1. h-BN, N_B-B_N complex, measured cell parameters, net charge +1, electron spin 1/2, defect symmetry close to Cs: hybrid DFT (HSE06) sum of B atomic spin populations 0.05 electrons, sum of N atomic spin populations 0.95 electrons